- KInO₂ (R3̄m, no. 166), on the lattice of AgInO2: LDA elastic constant C11 214.3 GPa, elastic constant C12 93.03 GPa, elastic constant C13 147.3 GPa, elastic constant C33 448.4 GPa, elastic constant C44 -95.36 GPa
- LuCuBi₂ (P4/nmm, no. 129): SevenNet-0 (machine-learned potential) elastic constant C11 76.83 GPa, elastic constant C12 77.39 GPa, elastic constant C13 48.02 GPa, elastic constant C33 72.52 GPa, elastic constant C44 8.10 GPa
- NiCl₃ (R3̄, no. 148): vdW-DF2 elastic constant C11 39.93 GPa, elastic constant C12 37.48 GPa, elastic constant C13 9.68 GPa, elastic constant C33 27.92 GPa, elastic constant C44 0.10 GPa, largest spin moment on one atom 0.792 μB
- Ni₂Pd₄Co₃In₃ (P3m1, no. 156): PET-OMat-S (machine-learned potential) elastic constant C11 198.3 GPa, elastic constant C12 136.1 GPa, elastic constant C13 98.32 GPa, elastic constant C33 194.2 GPa, elastic constant C44 12.86 GPa
- rock-salt GeSe (Fm-3m), at 2 GPa: vdW-DF elastic constant C11 146.6 GPa
- Mg₃SnZn₃O₇ (R3m, no. 160): SevenNet-0 (machine-learned potential) elastic constant C11 103.3 GPa, elastic constant C12 133.8 GPa, elastic constant C13 59.60 GPa, elastic constant C33 186.0 GPa, elastic constant C44 -89.06 GPa
- Ag₂O (P4₂/mnm, no. 136): r²SCAN (remark: doubtful: the cell is unstable against strain in DFT) elastic constant C11 125.8 GPa, elastic constant C12 123.0 GPa, elastic constant C13 72.65 GPa, elastic constant C33 109.6 GPa, elastic constant C44 -39.34 GPa
- Pt₃Sn (Fm3̄m, no. 225): PBEsol (remark: doubtful: the cell is unstable against strain in DFT) elastic constant C11 198.0 GPa, elastic constant C12 234.8 GPa, elastic constant C44 77.93 GPa
- Na3MnCl5 (I4/mcm): r²SCAN (remark: doubtful: the cell is unstable against strain in DFT) elastic constant C11 26.38 GPa, elastic constant C12 12.83 GPa, elastic constant C13 12.97 GPa, elastic constant C33 23.07 GPa, elastic constant C44 -9.94 GPa
- Ti₂CrN (P6₃/mmc, no. 194): PET-OMat-S (machine-learned potential) elastic constant C11 98.43 GPa, elastic constant C12 285.5 GPa, elastic constant C13 102.9 GPa, elastic constant C33 315.4 GPa, elastic constant C44 17.73 GPa
- Hg₂MgSSe₂ (P3̄m1, no. 164), on the lattice of Cd2MgSSe2: PET-MAD-S 1.6 (machine-learned potential) elastic constant C11 107.1 GPa, elastic constant C12 60.56 GPa, elastic constant C13 58.77 GPa, elastic constant C33 112.2 GPa, elastic constant C44 -3.02 GPa
- Li₅Ge (R32, no. 155): PBEsol (remark: doubtful: the cell is unstable against strain in DFT) elastic constant C11 28.57 GPa, elastic constant C12 41.75 GPa, elastic constant C13 5.10 GPa, elastic constant C33 73.13 GPa, elastic constant C44 9.78 GPa
- Au₂Sb₃ (P6₃/mmc, no. 194), on the lattice of Au2Bi3: PET-OMat-S (machine-learned potential) elastic constant C11 -27.00 GPa, elastic constant C12 122.8 GPa, elastic constant C13 43.29 GPa, elastic constant C33 56.24 GPa, elastic constant C44 8.05 GPa
- CSe₂ (P4₂/mnm, no. 136): r2SCAN+D3(BJ) elastic constant C11 6.73 GPa, elastic constant C12 3.12 GPa, elastic constant C13 6.20 GPa, elastic constant C33 6.72 GPa, elastic constant C44 3.80 GPa
- Co₂NiGa (P4/mmm, no. 123), on the lattice of Pt2NiGa: PET-OMat-S (machine-learned potential) elastic constant C11 74.22 GPa, elastic constant C12 36.95 GPa, elastic constant C13 69.45 GPa, elastic constant C33 65.57 GPa, elastic constant C44 49.72 GPa
- α-CO (P213): rev-vdW-DF2 elastic constant C11 2.57 GPa, elastic constant C12 3.89 GPa, elastic constant C44 2.45 GPa [observed: C11 2.41 GPa (α, 61 K, ultrasonic), C12 1.44 GPa (α, 61 K, ultrasonic)]